DFT results

| Crystal | Symmetry | System | Method | Remark | Energy of formation [eV] |
|---|---|---|---|---|---|
| GeSi13 | P1 | neutral germanium on the silicon site (Ge_Si) (site 7 of 7), 42-atom host supercell, Ge-rich regime | DFT-LDA | doubtful: it includes the strain energy of another functional's geometry | 0.02 |
| SnGe2C | P-6m2 | neutral carbon monovacancy (V_C), 32-atom cell, chemical potentials of the pure elements | rVV10 | doubtful: it includes the strain energy of another functional's geometry | -1.39 |
| LaIrZn11 | P-1 | neutral interstitial oxygen atom (O_i), 26-atom cell, chemical potentials of the pure elements | DFT (r2SCAN) | - | -2.58 |
| Hf3ZrS4Se4 | P2/m | neutral Zr interstitial, 24-atom cell, from the pure elements | r2SCAN+D3(BJ) | doubtful | -1.68 |
| LaYCu2 | P4/mmm | neutral lanthanum monovacancy (V_La), 32-atom cell, chemical potentials of the pure elements | mBEEF | doubtful: it includes the strain energy of another functional's geometry | 1.65 |
| Ca2Au4Ga3Sn | P-4m2 | neutral Au vacancy (site 2 of 3), 30-atom cell, from the pure elements | DFT (r2SCAN) | - | 1.06 |
| Ta15Ru | Pm-3m | neutral interstitial oxygen atom (O_i), 32-atom host supercell, Ru-rich regime | MACE-MPA-0 (machine-learned potential) | - | -2.43 |
| MgCu6Al | P-6m2 | neutral magnesium on the copper site (Mg_Cu) (site 2 of 2), 24-atom cell, chemical potentials of the pure elements | DFT (PBEsol) | - | 0.55 |
| Sr2Cu4GeP3 | P-4m2 | neutral germanium self-interstitial (Ge_i), 40-atom cell, chemical potentials of the pure elements | hybrid DFT (HSE06) | doubtful: it includes the strain energy of another functional's geometry | 3.39 |
| Ir2Ni | Pnma | neutral nickel monovacancy (V_Ni), 24-atom host supercell, Ir-rich regime | DFT (PBEsol) | - | 2.03 |
| Y3Sc2In2N7 | Imm2 | neutral interstitial oxygen atom (O_i), 28-atom cell, chemical potentials of the pure elements | hybrid DFT (HSE06) | doubtful: it includes the strain energy of another functional's geometry | 0.00 |
| Ba2Ag4Sn3Bi | P-4m2 | neutral barium on the silver site (Ba_Ag) (site 2 of 3), 30-atom cell, chemical potentials of the pure elements | DFT (r2SCAN) | doubtful | 0.92 |
| CaCu11Si | P-1 | neutral copper monovacancy (V_Cu) (next to 10 Cu), 26-atom cell, chemical potentials of the pure elements | hybrid DFT (HSE06) | doubtful: it includes the strain energy of another functional's geometry | 0.91 |
| UO2 | Fm-3m | neutral Cu interstitial, 24-atom cell, O-rich | DFT (PBEsol) | - | 3.98 |
| TaW3S5Se3 | Cm | neutral sulfur monovacancy (V_S) (site 5 of 5), 24-atom cell, chemical potentials of the pure elements | HSE06+D3(BJ) | doubtful: it includes the strain energy of another functional's geometry | 4.27 |
| ZrNb3N4 | P-6m2 | neutral nitrogen monovacancy (V_N) (next to 6 Nb), 32-atom cell, chemical potentials of the pure elements | DFT (r2SCAN) | - | 3.33 |